Simulation summary

Zr2Co3Ir (R-3m, rhombohedral) was studied in r²SCAN, where its calculated energy gap including spin-orbit interaction equals 0.00 eV.
Within HSE, Ca3PdBi3 (C2/m, monoclinic) is found to have a calculated energy gap including spin-orbit interaction of 0.00 eV.
HfTiZn17 (R3m, rhombohedral) was studied in r²SCAN, where its calculated energy gap including spin-orbit interaction equals 0.00 eV.
Within r²SCAN, ScHfNi2 (Fm-3m, cubic) is found to have a calculated energy gap including spin-orbit interaction of 0.00 eV.
Within HSE, La4ReBr5 (C2/m, monoclinic) is found to have a calculated energy gap including spin-orbit interaction of 0.23 eV and a calculated direct gap E_g,dir with spin-orbit coupling included of 0.23 eV.
LaTiPt2Cu (I-4m2, tetragonal) was studied in r²SCAN, where its calculated energy gap including spin-orbit interaction equals 0.00 eV.
Ca2Pt7Ga12 (P-6) was studied in r²SCAN, where its calculated energy gap including spin-orbit interaction equals 0.00 eV.
Hf5Ga2Bi (I4/mcm, tetragonal) was studied in r²SCAN, where its calculated energy gap including spin-orbit interaction equals 0.00 eV.
Y2CuAu3Ge4 (P-4m2, tetragonal) was studied in r²SCAN, where its calculated energy gap including spin-orbit interaction equals 0.00 eV.
PuZrB4 (P6/mmm, hexagonal) was studied in r²SCAN, where its calculated energy gap including spin-orbit interaction equals 0.00 eV.
Ta2S3 (P2_1/m, monoclinic) was studied in HSE, where its calculated energy gap including spin-orbit interaction equals 0.00 eV.
Within r²SCAN, La2Pt4GaAs3 (P-4m2) is found to have a calculated energy gap including spin-orbit interaction of 0.00 eV.
Within r²SCAN+rVV10, BiAs (Fm-3m) is found to have a calculated energy gap including spin-orbit interaction of 0.10 eV.
Within r²SCAN, BaNiSn2 (Cmcm, orthorhombic) is found to have a calculated energy gap including spin-orbit interaction of 0.00 eV.
SrCa2Ir (Cmcm, orthorhombic) was studied in r²SCAN, where its calculated energy gap including spin-orbit interaction equals 0.00 eV.
Mn2ZrTaO8 (Cmmm, orthorhombic) was studied in r²SCAN+U, where its calculated energy gap including spin-orbit interaction equals 0.00 eV.